crystal & space group & case & theory & calculated widest gap near the Fermi level [eV] & calculated gap between filled and empty levels [eV] \\
\hline
ZnTiSiO$_5$ & Cc & cadmium substitutional on zinc, 1 in 4 & GGA-PBEsol & 2.867 & 2.867 \\